compound  symmetry  case  theory  formation energy [eV per atom]
TiGdO₃  Pnma, no. 62  -  DFT-r2SCAN  -3.51
VMnO₄  Cmcm, no. 63  -  DFT-r2SCAN  -2.32
VCr₂Li₃O₆  C2/m, no. 12  -  r2SCAN+U  -2.43
HgZn₇O₁₆  R3̄, no. 148  -  r2SCANh  -0.75
cubic sodium tetrathiophosphate  -  no spin  r2SCAN+rVV10  -1.05
BeCu₂GeTe₄  I4̄2m, no. 121  -  DFT-HSE06  -0.25
ScAgGe  P63/mmc  no spin  DFT-r2SCAN  -0.46
Co₄La₃B₄N₃  I4/mmm, no. 139  -  DFT-r2SCAN  -0.85
ScSr₄Ba₁₁O₁₆  I4/mmm, no. 139  -  r2SCAN0  -2.77
ZnGeTeO₆  P4₂nm, no. 102  -  DFT-HSE06  -1.30
Ti₄Sr₃BaO₁₂  P4/mmm, no. 123  -  r2SCAN+U  -3.44
Cu3Au-type Pd₃Mn  -  -  DFT-r2SCAN  -0.36
Cr₄Nb₂Si₅  Ibam, no. 72  -  DFT-r2SCAN  -0.41
PdCuRbSe₅  P2₁/m, no. 11  -  r2SCAN+rVV10  -0.50
Nb₄Ta₄Ag₇RbO₂₄  I4mm, no. 107  -  DFT-HSE06  -2.07
Ge₁₂Sb₆NTe₂₄  P1, no. 1  no spin  r2SCAN+rVV10  0.03